* wurtzite Al0.75Sc0.25N co-doped with Zn (4.17% of cation sites) and Si (4.17% of cation sites), stress-free, one quasi-random Al32Sc12Si2Zn2N48 cell, uniform polarization reversal through the layered hexagonal structure: r²SCAN (remark: the same calculation in r2SCAN+rVV10 missed its lab check; real films switch at far lower fields) intrinsic Ec from the steepest slope of the path (forward) 19.2 MV/cm, Ec,int from the path's maximum slope, backward direction 18.9 MV/cm